Calculated properties

Q: What does r2SCAN ΔSCF on r2SCAN+rVV10 geometries give for a surface Si atom (bonded to 3 O, and to S of the adsorbate; 1.0 Å below the adsorbate-free surface's top heavy atom) beside reacted EtSH (split into C2H5S (on Si) and H (on O)) on dried amorphous SiO2, with strained, exposed Si and 1.4 free OH per nm² (coverage 0.69 per nm²) (remark: its lab check passed, but had no case like this; one small patch, and a learned potential made the glass; the surface is metastable, as it has a lower form; other products may be lower)?
A: The core-level Si 2p3/2 binding energy (from the vacuum level of the adsorbate-free surface, calibrated to one measured line) is 108.42 eV, the core-level Si 2p3/2 binding-energy shift (relative to the substrate's own line) is -0.40 eV, the initial-state part of the Si 2p3/2 shift (relative to the substrate's own line) is -0.07 eV and the final-state (screening) part of the Si 2p3/2 shift (relative to the substrate's own line) is -0.33 eV.

Q: What does rev-vdW-DF2 give for CH3OH adsorbed on the Co/Si-terminated CoSi2(110) surface?
A: The zero-point energy change on adsorption is 0.06 eV, the net Bader charge on the adsorbate is 0.03 e, the work function change on adsorption (one adsorbate per 1.21 nm²) is -0.69 eV and the highest harmonic wavenumber of the adsorbate is 3598 cm-1.

Q: What does HISS give for vacant O site in amorphous In–Zn oxide (In:Zn = 2:1) (168-atom sample no. 5, Fermi level at the conduction band minimum, against ½O2) (remark: a learned potential made the glass; not checked against measurements)?
A: The formation energy at the most stable site (charge 0) is 2.61 eV.

Q: What does r2SCAN give for a Ga atom (bonded to 4 O; 3.07 Å from the defect) at an O vacancy holding one H (charge +1; as H on metal; the missing O was bonded to 2 In and 2 Zn; nearest metals Zn at 1.9 Å, In at 2.1 Å, In at 2.9 Å, Zn at 3.1 Å and Ga at 3.1 Å) in non-crystalline In–Ga–Zn oxide with [In]:[Ga]:[Zn] = 3:1:2 (remark: not checked against measurements; a learned potential made the glass; without the cell's charged background, about 0.2 eV higher per unit of positive charge; with the core hole its sign may differ)?
A: The initial-state Ga 1s binding-energy shift (relative to its element's mean in the defect-free film) is 0.21 eV and the initial-state Ga 1s binding-energy shift (relative to the same atom without the defect) is 0.00 eV.

Task: estimate the r2SCAN+rVV10 result for GaMe3 adsorbed on GaN(0001), with OH on three in four of the top Ga atoms and H2O on the rest (coverage 0.95 per nm², intact) (remark: not checked against measurements; the slab has an unscreened polarization field; the surface is metastable, as it has a lower form; a bond of the surface opens).
Answer: adsorption energy (negative if bound) -0.87 eV

Task: estimate the ωB97X-D3(BJ) result for the transition state of the gas-phase ligand exchange Ru(dmpd)2 + AlH3 → RuH(dmpd) + AlH2(dmpd) (singlet path, step 1 of 2; dmpd: 2,4-dimethylpentadienyl).
Answer: Ru-C distance (bond that the reaction breaks) 2.18 Å, Ru-C Mayer bond order (bond that the reaction breaks) 1.90, Al-H distance (bond that the reaction breaks) 1.61 Å, Al-H Mayer bond order (bond that the reaction breaks) 0.82, Ru-H distance (bond that the reaction forms) 2.85 Å and Ru-H Mayer bond order (bond that the reaction forms) 0.11

Q: What does LAK on r2SCAN geometries give for an O atom (of a hydroxyl; neighbours Ga at 1.88 Å (which has 4 O), Zn at 1.97 Å (4 O), Zn at 2.39 Å (5 O); H at 0.981 Å; 0.98 Å from the defect) at interstitial H (charge +1; as a hydroxyl; nearest metals Ga at 2.3 Å, Zn at 2.4 Å, Zn at 2.7 Å, Zn at 2.7 Å and Ga at 3.2 Å) in non-crystalline In–Ga–Zn oxide with [In]:[Ga]:[Zn] = 1:3:2 (remark: such values missed their lab check; a learned potential made the glass; the sign means little, as η is near 1)?
A: The quadrupole coupling C_Q of ¹⁷O is -5.70 MHz and the field-gradient asymmetry η is 0.92.

Task: estimate the transition-state theory on HSE06-D3(BJ)//r2SCAN+rVV10 result for tricarbonyl(trimethylenemethane)ruthenium adsorbed on a full inhibitor layer of acetic acid (bound by AcOH + OH* → C2H3O2* + H2O; 3.4 per nm²) on OH-terminated a-WO3 (4.1 OH/nm²) as a model for tungsten native oxide (1.46 nm² cell, gas at 10 Pa) (remark: not checked against measurements; one patch of a glass that a learned potential made; with estimated vibrations).
Answer: log10 of the equilibrium fractional coverage by the intact molecule, ignoring reactions (250 °C) -7.2

Q: What does RPBE//rev-vdW-DF2 give for the splitting of adsorbed H2 into 2 adsorbed hydrogen atoms on the rhodium (111) surface bearing 2.5 acetylacetonate groups per square nanometer (1.57 nm² cell, acac: acetylacetonate) (remark: not checked against measurements)?
A: The reaction energy (each species adsorbed separately) is -0.62 eV.

Q: What does r2SCAN+rVV10 give for the etch step (*O)(*Si)(*SiH)SiF + HF(g) + H2O(g) → (*Si)(*SiH)SiF2···*OH + H2O(g) (HF adding across the Si-O back bond, with H2O as the proton's relay; O inserted in one of its back bonds) on Si(100)-(2×1), with one H on each dimer atom (1.18 nm² cell) (remark: this method missed its lab check on barriers; a better way to the gas may need less)?
A: The overall barrier (largest rise from any state to a later one, desorption included) is 1.31 eV.

Q: What does scalar-relativistic r2SCAN give for a two-atom system of uncharged Ar and Cr in free space (lowest electronic state found, relative to the separate atoms) (remark: not checked against measurements)?
A: The interaction energy (0.2 Å apart) is 8297.1 eV, the interaction energy (0.25 Å apart) is 5257.3 eV, the interaction energy (0.3 Å apart) is 3448.8 eV, the interaction energy (0.35 Å apart) is 2351.0 eV, the interaction energy (0.4 Å apart) is 1647.0 eV and the interaction energy (0.45 Å apart) is 1185.0 eV.

Q: What does PBEsol give for V_Al on the Al–Lu-terminated L1_2 Al3Lu(111) surface (ideal cut) (remark: the same calculation in r2SCAN missed its lab check on pure metals' adatoms; this ideal face wouldn't be stable in equilibrium)?
A: The migration barrier is 1.12 eV, the activation energy of diffusion, formation plus migration (stoichiometric crystal at 300 °C) is 2.06 eV and the migration barrier counted from the lowest metastable state on its path is 1.12 eV.

Task: estimate the ωB97M-V//ωB97X-D3(BJ) result for gaseous P(CF3) (name: (trifluoromethyl)phosphorus) (remark: the singlet is spin-contaminated, so the true gap is probably about twice this).
Answer: electronic energy of the singlet relative to the triplet 0.41 eV

Q: What does r2SCAN+rVV10 give for antipolar orthorhombic Pbca ZrO2 with a calcium cation fraction of 3.12% and a compensating oxygen-vacancy concentration of 1.56% of O sites (clamped to the polar phase's (111) plane at 0% biaxial strain, in its own lowest orientation, one quasi-random Zr31CaO63 cell) (remark: not checked against measurements)?
A: The energy relative to the polar Pca21 film is -11.0 meV per formula unit.

Q: What does r2SCAN+rVV10 give for a Sn dopant on a Se site in gamma-indium monoselenide (on the 3a site with 3 In neighbours at a mean 2.65 Å)?
A: The distance from the Sn atom to its nearest neighbour, In (charge -1) is 2.76 Å, the displacement of the Sn atom from the lattice site (charge -1) is 0.47 Å, the distance from the Sn atom to its nearest neighbour, In (charge -2) is 2.78 Å and the displacement of the Sn atom from the lattice site (charge -2) is 0.66 Å.

Q: What does r2SCAN give for a V_O–2F complex near the a-SiO2/a-InGaZnO4 interface in model 2 (6.6 Å into the amorphous InGaZnO4 from interface 1) (remark: one site in one model; not checked against measurements)?
A: The binding energy (positive if bound) relative to 2 separate atoms of interstitial F 7.0 Å into the amorphous InGaZnO4 (Fermi level at the CBM of amorphous InGaZnO4) is 3.40 eV.